DFT results

With PET-OMat-S (machine-learned potential), we obtain for MgCd4Zn3S8 (space group P3m1) a C44 of 19.05 GPa and a ν (Hill average) of 0.332.
Calculations on Ag on the Cd site (site 3 of 5) in Cd5ZnS5Te (space group P3m1, #156) (1 out of 20) with HSE (remark: doubtful: it includes the strain energy of another functional's geometry) yield a substitution energy E_sub of 1.86 eV.
Calculations on the TiSi2-type RuAl2(100) surface (5.9 Å thick film) with DFT-LDA yield a work function Φ of 4.61 eV.
With HSE12, we obtain for the PtAgBi2(10-10) surface (space group P-3m1, #164) (7.7 Å thick film) (remark: doubtful) a work function Φ of 4.27 eV.